At the DFT (r2SCAN) level, Li2Pt2Th (space group #139) shows a magnetic moment of 0.00 μB per atom.

At the DFT-PBEsol level, O9Sb2SrTa2 (space group #42) shows a magnetic moment of 0.00 μB per atom.

At the DFT (r2SCAN) level, Sc5MoN6 (space group C2/m) shows a magnetic moment of 0.00 μB per atom.

At the DFT (r2SCAN) level, C2Hf3Rh2 (space group #139) shows a magnetic moment of 0.00 μB per atom.